Task: estimate the r2SCAN+rVV10 result for the point defect H$_{\mathrm{As}}$ in ordered AlSb$_{0.5}$As$_{0.5}$ (P-4m2, No. 115) (an ordered alloy).
Answer: Bader charge of the H atom (defect charge +2) -0.81 e, Bader charge of the H atom (defect charge 0) -0.84 e and Bader charge of the H atom (defect charge -1) -0.83 e